the gas-phase reaction ScCl3(OMe2) → ScCl3 + Me2O was studied in ωB97M-V//PBE0-D3(BJ) (remark: not checked against measurements), where its enthalpy of bond dissociation at 298 K equals 144.0 kJ mol⁻¹, its reaction Gibbs free energy at 298 K and 1 bar equals 101 kJ mol⁻¹, its reaction Gibbs free energy at 500 K and 1 bar equals 70 kJ mol⁻¹ and its reaction Gibbs free energy at 700 K and 1 bar equals 40 kJ mol⁻¹. Within PBE0-D3(BJ), the gas-phase reaction AlCl2(OiPr) → AlCl2 + OiPr (remark: not checked against measurements) is found to have an enthalpy of bond dissociation at 298 K of 449.6 kJ mol⁻¹ and a ΔrS(298 K, 1 bar) of 183 J/(mol K). Within ωB97M(2)//PBE0-D3(BJ), the gas-phase reaction AuCl(NCMe) → AuCl + MeCN (NCMe: acetonitrile) (remark: this method missed its lab check) is found to have an enthalpy of bond dissociation at 298 K of 181.7 kJ mol⁻¹. Within PBE0-D3(BJ), the gas-phase reaction GaH3(NHMe2) → GaH3 + HNMe2 (remark: this method missed its lab check) is found to have an enthalpy of bond dissociation at 298 K of 103.8 kJ mol⁻¹ and a ΔrS(298 K, 1 bar) of 143 J/(mol K). Within ωB97M(2)//PBE0-D3(BJ), the gas-phase reaction SiMe3(NEt2) → SiMe2(NEt2) + Me is found to have an enthalpy of bond dissociation at 298 K of 384.7 kJ mol⁻¹. Within PBE0-D3(BJ), the gas-phase reaction Al(SiH3)3 → Al(SiH3)2 + SiH3 (remark: not checked against measurements) is found to have an enthalpy of bond dissociation at 298 K of 271.3 kJ mol⁻¹ and a ΔrS(298 K, 1 bar) of 136 J/(mol K). Within CCSD(T)//PBE0-D3(BJ), the gas-phase reaction Mo(CO)5(NMe3) → Mo(CO)4(NMe3) + CO is found to have an enthalpy of bond dissociation at 298 K of 141.4 kJ mol⁻¹. the gas-phase reaction V(NEtMe)4 → V(NEtMe)3 + NEtMe was studied in ωB97M(2)//PBE0-D3(BJ) (remark: not checked against measurements), where its enthalpy of bond dissociation at 298 K equals 306.8 kJ mol⁻¹. the gas-phase reaction Hf(iBu)Cl3 → HfCl3 + iBu was studied in r2SCAN-D4//PBE0-D3(BJ) (remark: not checked against measurements), where its enthalpy of bond dissociation at 298 K equals 288.9 kJ mol⁻¹. Within ωB97M-V//PBE0-D3(BJ), the gas-phase reaction Zr(NMe2)4(NCMe) → Zr(NMe2)4 + MeCN (NCMe: acetonitrile) (remark: not checked against measurements) is found to have an enthalpy of bond dissociation at 298 K of 29.0 kJ mol⁻¹, a reaction Gibbs free energy at 298 K and 1 bar of -12 kJ mol⁻¹, a reaction Gibbs free energy at 500 K and 1 bar of -41 kJ mol⁻¹ and a reaction Gibbs free energy at 700 K and 1 bar of -70 kJ mol⁻¹. the gas-phase reaction AlMe2Cl(NHMe2) → AlMe2Cl + HNMe2 was studied in CCSD(T)//PBE0-D3(BJ), where its enthalpy of bond dissociation at 298 K equals 137.6 kJ mol⁻¹. the gas-phase reaction SiCl3(NEt2) → SiCl3 + NEt2 was studied in ωB97M-V//PBE0-D3(BJ) (remark: not checked against measurements), where its enthalpy of bond dissociation at 298 K equals 410.2 kJ mol⁻¹, its reaction Gibbs free energy at 298 K and 1 bar equals 353 kJ mol⁻¹, its reaction Gibbs free energy at 500 K and 1 bar equals 313 kJ mol⁻¹ and its reaction Gibbs free energy at 700 K and 1 bar equals 274 kJ mol⁻¹.